First-principles data

Q: What does DFT (PBEsol) give for magnesium germanium nitride in No. 166?
A: The minimum optical phonon frequency ω_min at the Γ point (imaginary modes negative) is 213.8 cm-1, the relative permittivity εr (electronic contribution, averaged over directions) is 6.227, the Tr(κL)/3 at room temperature is 18.48 W m-1 K-1, the κ_lat ⊥ c at room temperature is 20.26 W m-1 K-1, the κL along the c axis at room temperature is 14.91 W m-1 K-1 and the average κL at room temperature (isotopically pure) is 19.46 W m-1 K-1.

Q: What does r2SCAN+D3(BJ) give for zinc-blende aluminium arsenide in No. 216 (remark: doubtful: it includes the strain energy of another functional's geometry)?
A: The E_f is -0.61 eV atom⁻¹.
Experimentally, it has a formation enthalpy of -27 kcal/mol, or -0.585 eV/atom.

Task: estimate the PET-OMat-S (machine-learned potential) result for intermetallic VNi2Ga3 in No. 123.
Answer: highest Gamma-point phonon wavenumber of the calculated cell 282.6 cm-1

Q: What does SevenNet-l3i5+D3(BJ) (machine-learned potential) give for Sr2ScO3Cl in P4/nmm (+1.5% uniaxial strain along [110])?
A: The volume is 16.9 Å^3/atom.